First-principles data

When a Ga atom (bonded to 4 O; 2.56 Å from the defect) at interstitial H (charge -1; as a hydroxyl; nearest metals Zn at 2.5 Å, Ga at 2.6 Å, Ga at 2.6 Å, Zn at 2.7 Å and In at 3.0 Å) in InGaZnO4 in the amorphous phase is calculated with r2SCAN (remark: not checked against measurements; a learned potential made the glass; it may ionize in a larger cell; metals trap two of the electrons, and in HSE06 such forms are almost never as stable as charge +1; includes a lasting rearrangement of the glass; without the cell's charged background, about 0.2 eV higher per unit of positive charge; with the core hole its sign may differ), the initial-state ΔBE(Ga 1s) vs. the Ga mean in the defect-free film is 0.29 eV and the defect-induced initial-state shift in the Ga 1s binding energy of the same atom is 0.76 eV.